Calculated properties

compound  case  theory  remark  result
aqueous H2O2 + HCl oxidation of the Si–H bond of Si(OH)3-H  nonconcerted oxidation, 3 additional explicit H₂O, 1 M preformed etchant complex  ωB97M-V/C-PCM//B3LYP-D4  this method missed its lab check; the change with temperature is unreliable  log₁₀(k_TST/s⁻¹) per bond (80 °C, [preassociated etchant] = 1 M) -4.3
SiHCl3 adsorbed on the Cl-precovered (8.5 nm⁻²), Co/Si-terminated CoSi(100) surface  A = 1.17 nm²  rev-vdW-DF2  the surface itself rearranges  q_Bader(ads) 0.00 e; adsorption-induced work function change 0.21 eV; wavenumber of the stiffest harmonic adsorbate mode 2256 cm-1
Si3H8* → SiH3SiH2* + SiH3* over RhSi(011) in the MnP structure type (b < a < c), Si-terminated, carrying 12.6 Si/nm²  A = 1.58 nm²  r2SCAN+rVV10//rev-vdW-DF2  the same calculation in rev-vdW-DF2 missed its lab check on clean surfaces' barriers; the search may have missed a lower arrangement of the layer; it binds differently on the clean surface; the clean surface's value is doubtful  transition-state energy relative to that on the clean surface, both referenced to the gas phase 0.58 eV
N-on-O substitution close to the Al2O3/GaN(0001) heterointerface  interface 1 between GaN (Ga face, (0001)) and amorphous Al2O3, 2.7 Å into the Al2O3, 3 Al nearest neighbours  HISS  one site in one model; shallow levels aren't counted; includes a wider rearrangement of the stack  lowest-energy charge state with the Fermi level at the GaN valence band edge 1 e; favored charge state under n-type-limit conditions, E_F = E_C of GaN -1 e
rearranged OH-bearing amorphous Al2O3 surface at an adsorbed HCl coverage of 0.9 nm⁻²  reaction HCl(g) → HCl(surface, split or whole), cell area 1.11 nm²  rev-vdW-DF2//r2SCAN+rVV10  not checked against measurements; a rebuilt layer, which a real surface needn't reach; one patch of a glass that a learned potential made  mean differential reaction energy over the range from zero to this coverage -1.52 eV
shorted FeCAP made of (001)-oriented Pca21 Hf0.5Zr0.5O2 and (100)-oriented, oxygen-terminated RuO2 electrodes  8 cation planes thick, ordered alloy, rutile RuO2 strained to fit the film, abrupt single-domain model, polarization counted from cubic fluorite, with 1 O added for each outermost cation at its top interface, polarized away from the top interface  RPBE on r2SCAN+rVV10 geometries  not checked against measurements; sensitive to spin  electric field in the film perpendicular to the interfaces (positive in the polarisation direction) -9.4 MV/cm
bare zinc-blende ZnS(110)  N atom (bonded to 2 C and Si, and to Zn of the surface) of intact adsorbed SiMe3(NMe2), at a coverage of 0.82/nm²  PBEsol ΔSCF on r2SCAN+rVV10 geometries  not checked against measurements  N 1s core-level shift relative to N bonded to 2 C and one Si in gas-phase SiMe3(NMe2) 0.80 eV
product complex for the gas-phase protonolysis reaction PtH3F3 + H2 → PtH4F2 + HF  triplet spin state  ωB97X-D3(BJ)  -  platinum–fluorine distance for the bond that the reaction cleaves 3.50 Å; Pt-F MBO (bond broken on reaction) 0.05; scissile H–H bond distance 3.25 Å; Mayer index for the H–H bond that undergoes scission 0.00; Pt-H bond distance (bond that forms during the reaction) 1.62 Å; Pt-H MBO (bond formed on reaction) 0.74
4H-SiC (P63mc) with Mn on 1.56% of the Si sites (7.6×10²⁰ cm⁻³)  periodic array of neutral dopants, site beside 4 C (quasi-cubic), at the undoped r2SCAN lattice, a competing form, moved to the site beside 4 C (hexagonal), site symmetry 3m  r2SCAN meta-GGA  not checked against measurements  ΔE relative to the most stable form with 3m site symmetry 0.02 eV; mean radius R_1 of the first coordination shell of Mn 1.961 Å; shortest bond length around Mn 1.953 Å; longest Mn nearest-neighbor bond length 1.964 Å; Mn displacement from the substitutional site 0.01 Å; net magnetisation per impurity atom 3 μB
Al(N(CH3)2)2(EtCp)* → Al(N(CH3)2)2* + EtCp* on the Al-terminated (100) surface of NiAl  -  harmonic transition-state theory on r2SCAN+rVV10//rev-vdW-DF2  the same calculation in rev-vdW-DF2 missed its lab check on barriers; an adsorbate's ring lies on the surface, and has nearly left its metal; the barrier may be far too high, as the path may not begin at the reactant's lowest pose; an earlier saddle may be higher; no saddle was found on the path  decadic logarithm of the forward rate coefficient in s⁻¹ at 200 °C 11.4; decadic logarithm of the forward rate coefficient in s⁻¹ at 300 °C 12.3; decadic logarithm of the forward rate coefficient in s⁻¹ at 400 °C 13.0
Cu diffusion in the fcc Rh matrix, away from grain boundaries  -  DFT (PBEsol)  the same calculation in r2SCAN missed its lab check  E_m of the Cu–vacancy complex on Rh sites 1.76 eV
hydroxylated hexagonal La2O3(0001), with 10.0 OH per nm²  reaction OH* + aniline → NHPh* + H2O (surface group's replacement), 1.20 nm² cell  HSE06-D3(BJ)//r2SCAN+rVV10  not checked against measurements; the product isn't quite the equation's  ΔE_rxn from the separated reactants to the separated products 0.37 eV; E_rxn with the gaseous product still adsorbed, relative to the separated reactants -0.41 eV; desorption energy of the gaseous product 0.77 eV